Ga4I5In in Immm by r2SCAN+rVV10 shifted to the HSE06 gap -> long-wavelength refractive index 2.85, optical permittivity ε_opt 8.14, refractive index at a wavelength of 589 nm 3.36, long-wavelength birefringence 0.022, birefringence at 589 nm 0.038, direct absorption edge (α = 1 μm⁻¹) 1.73 eV
C8H8AgF3N4O3S in P-1 by r2SCAN+rVV10 shifted to the HSE06 gap -> long-wavelength refractive index 1.71, optical permittivity ε_opt 2.94, refractive index at a wavelength of 589 nm 1.75, long-wavelength birefringence 0.265, birefringence at 589 nm 0.294, V-number 29
La4FeOS6 in P63mc by r2SCAN shifted to the HSE06 gap -> long-wavelength refractive index 2.41, optical permittivity ε_opt 5.79, refractive index at a wavelength of 589 nm 2.53, long-wavelength birefringence 0.083, birefringence at 589 nm 0.168, direct absorption edge (α = 1 μm⁻¹) 2.71 eV
Cl4KTlZn in P21/m by r2SCAN+rVV10 shifted to the HSE06 gap -> long-wavelength refractive index 1.80, optical permittivity ε_opt 3.23, refractive index at a wavelength of 589 nm 1.83, long-wavelength birefringence 0.043, birefringence at 589 nm 0.048, V-number 32
CaFeO8P2Sr in P-1 by r2SCAN+U shifted to the HSE06 gap -> long-wavelength refractive index 1.69, optical permittivity ε_opt 2.87, refractive index at a wavelength of 589 nm 1.71, long-wavelength birefringence 0.022, birefringence at 589 nm 0.024, V-number 60
Rb2GeVF6 in Fm-3m by r2SCAN+U shifted to the HSE06 gap -> long-wavelength refractive index 1.63, optical permittivity ε_opt 2.65, refractive index at a wavelength of 589 nm 1.65, V-number 32, direct absorption edge (α = 1 μm⁻¹) 3.62 eV, calculated offset of the absorption onset above the band gap 0.08 eV
Br4HPu in P-1 by r2SCAN+rVV10 shifted to the HSE06 gap -> long-wavelength refractive index 1.83, optical permittivity ε_opt 3.36, refractive index at a wavelength of 589 nm 1.87, long-wavelength birefringence 0.163, birefringence at 589 nm 0.176, V-number 28
Cs6PbCl8 in R-3 by r2SCAN shifted to the HSE06 gap + spin-orbit coupling -> long-wavelength refractive index 1.69, optical permittivity ε_opt 2.87, refractive index at a wavelength of 589 nm 1.73, long-wavelength birefringence 0.004, birefringence at 589 nm 0.005, V-number 29
AlCuF5 in Immm by r2SCAN shifted to the HSE06 gap -> long-wavelength refractive index 1.42, optical permittivity ε_opt 2.01, refractive index at a wavelength of 589 nm 1.43, long-wavelength birefringence 0.029, birefringence at 589 nm 0.030, V-number 91
Ni3O14P4 in P1 by r2SCAN+U shifted to the HSE06 gap -> long-wavelength refractive index 2.76, optical permittivity ε_opt 7.60, refractive index at a wavelength of 589 nm 1.64, long-wavelength birefringence 0.907, birefringence at 589 nm 1.122, direct absorption edge (α = 1 μm⁻¹) 0.84 eV
AsCuGa2Se2 in I-4m2 by r2SCAN shifted to the HSE06 gap -> long-wavelength refractive index 3.07, optical permittivity ε_opt 9.43, refractive index at a wavelength of 589 nm 3.39, long-wavelength birefringence 0.072, birefringence at 589 nm 0.175, direct absorption edge (α = 1 μm⁻¹) 0.91 eV
MnSc3O7 in P21 by r2SCAN+U shifted to the HSE06 gap -> long-wavelength refractive index 2.53, optical permittivity ε_opt 6.42, refractive index at a wavelength of 589 nm 2.98, long-wavelength birefringence 0.522, birefringence at 589 nm 1.100, direct absorption edge (α = 1 μm⁻¹) 1.81 eV
F6HgTh in Fm-3m by r2SCAN shifted to the HSE06 gap -> long-wavelength refractive index 1.43, optical permittivity ε_opt 2.05, refractive index at a wavelength of 589 nm 1.44, V-number 58, direct absorption edge (α = 1 μm⁻¹) 6.21 eV, calculated offset of the absorption onset above the band gap 0.51 eV
EuIO9V2 in Pbcm by r2SCAN shifted to the HSE06 gap -> long-wavelength refractive index 2.07, optical permittivity ε_opt 4.28, refractive index at a wavelength of 589 nm 2.16, long-wavelength birefringence 0.080, birefringence at 589 nm 0.119, direct absorption edge (α = 1 μm⁻¹) 2.71 eV
Ce2Na3NpTe6 in C2/m by r2SCAN+rVV10 shifted to the HSE06 gap -> long-wavelength refractive index 2.50, optical permittivity ε_opt 6.23, refractive index at a wavelength of 589 nm 2.76, long-wavelength birefringence 0.194, birefringence at 589 nm 0.337, direct absorption edge (α = 1 μm⁻¹) 2.06 eV
AsCdO6Sb in P-31c by r2SCAN shifted to the HSE06 gap -> long-wavelength refractive index 1.91, optical permittivity ε_opt 3.65, refractive index at a wavelength of 589 nm 1.94, long-wavelength birefringence 0.063, birefringence at 589 nm 0.065, V-number 38
Ni5O24P6Te in R3 by r2SCAN+U shifted to the HSE06 gap -> long-wavelength refractive index 3.84, optical permittivity ε_opt 14.8, refractive index at a wavelength of 589 nm 1.51, long-wavelength birefringence 1.025, birefringence at 589 nm 0.055, direct absorption edge (α = 1 μm⁻¹) 0.35 eV
F6TiTl3 in Immm by r2SCAN+U shifted to the HSE06 gap -> long-wavelength refractive index 1.78, optical permittivity ε_opt 3.15, refractive index at a wavelength of 589 nm 1.83, long-wavelength birefringence 0.052, birefringence at 589 nm 0.083, direct absorption edge (α = 1 μm⁻¹) 5.36 eV
LiPaS4Y in Imma by r2SCAN+rVV10 shifted to the HSE06 gap -> long-wavelength refractive index 2.24, optical permittivity ε_opt 5.03, refractive index at a wavelength of 589 nm 2.32, long-wavelength birefringence 0.071, birefringence at 589 nm 0.372, direct absorption edge (α = 1 μm⁻¹) 1.63 eV
Mg4SeTe3 in R3m by r2SCAN+rVV10 shifted to the HSE06 gap -> long-wavelength refractive index 2.24, optical permittivity ε_opt 5.01, refractive index at a wavelength of 589 nm 2.36, long-wavelength birefringence 0.007, birefringence at 589 nm 0.011, V-number 13
AsP3Sn2Zn2 in C2 by r2SCAN shifted to the HSE06 gap -> long-wavelength refractive index 3.23, optical permittivity ε_opt 10.4, refractive index at a wavelength of 589 nm 3.80, long-wavelength birefringence 0.039, birefringence at 589 nm 0.083, direct absorption edge (α = 1 μm⁻¹) 1.47 eV
Br2HgO2Ra2 in C2/m by r2SCAN+rVV10 shifted to the HSE06 gap -> long-wavelength refractive index 1.91, optical permittivity ε_opt 3.63, refractive index at a wavelength of 589 nm 1.94, long-wavelength birefringence 0.075, birefringence at 589 nm 0.080, V-number 34
H3NRb2Sn2 in P21/c by r2SCAN+rVV10 shifted to the HSE06 gap -> long-wavelength refractive index 2.76, optical permittivity ε_opt 7.61, refractive index at a wavelength of 589 nm 4.17, long-wavelength birefringence 0.062, birefringence at 589 nm 0.589, direct absorption edge (α = 1 μm⁻¹) 1.90 eV
AmCFO3 in P-62m by r2SCAN shifted to the HSE06 gap -> long-wavelength refractive index 1.79, optical permittivity ε_opt 3.20, refractive index at a wavelength of 589 nm 1.83, long-wavelength birefringence 0.172, birefringence at 589 nm 0.223, V-number 22
C5H6BiCl4N in Cc by r2SCAN shifted to the HSE06 gap + spin-orbit coupling -> long-wavelength refractive index 1.90, optical permittivity ε_opt 3.61, refractive index at a wavelength of 589 nm 1.97, long-wavelength birefringence 0.128, birefringence at 589 nm 0.139, V-number 17
SrCa2SnS4 in P2/m by r2SCAN+rVV10 shifted to the HSE06 gap -> long-wavelength refractive index 2.47, optical permittivity ε_opt 6.09, refractive index at a wavelength of 589 nm 2.65, long-wavelength birefringence 0.034, birefringence at 589 nm 0.042, direct absorption edge (α = 1 μm⁻¹) 2.80 eV
Tl2YNpO6 in Fm-3m by r2SCAN shifted to the HSE06 gap -> long-wavelength refractive index 2.39, optical permittivity ε_opt 5.70, refractive index at a wavelength of 589 nm 2.59, direct absorption edge (α = 1 μm⁻¹) 1.78 eV, calculated offset of the absorption onset above the band gap 0.12 eV, direct absorption edge (α = 10 μm⁻¹) 3.64 eV
C7H8O2 in P21/c by r2SCAN+rVV10 shifted to the HSE06 gap -> long-wavelength refractive index 1.64, optical permittivity ε_opt 2.70, refractive index at a wavelength of 589 nm 1.66, long-wavelength birefringence 0.130, birefringence at 589 nm 0.139, V-number 58
BiIn2S6Sc in P21/m by r2SCAN shifted to the HSE06 gap + spin-orbit coupling -> long-wavelength refractive index 2.74, optical permittivity ε_opt 7.49, refractive index at a wavelength of 589 nm 3.08, long-wavelength birefringence 0.152, birefringence at 589 nm 0.228, direct absorption edge (α = 1 μm⁻¹) 2.41 eV
C19H16ClNO3 in P21 by r2SCAN+rVV10 shifted to the HSE06 gap -> long-wavelength refractive index 1.81, optical permittivity ε_opt 3.28, refractive index at a wavelength of 589 nm 1.90, long-wavelength birefringence 0.167, birefringence at 589 nm 0.205, V-number 11
Sr2MgSb2 in Cmc21 by r2SCAN+rVV10 shifted to the HSE06 gap -> long-wavelength refractive index 2.92, optical permittivity ε_opt 8.50, refractive index at a wavelength of 589 nm 3.58, long-wavelength birefringence 0.039, birefringence at 589 nm 0.057, direct absorption edge (α = 1 μm⁻¹) 1.76 eV
Ag2Cl6NaSb in R3 by r2SCAN+rVV10 shifted to the HSE06 gap -> long-wavelength refractive index 2.00, optical permittivity ε_opt 3.99, refractive index at a wavelength of 589 nm 2.07, long-wavelength birefringence 0.045, birefringence at 589 nm 0.052, V-number 19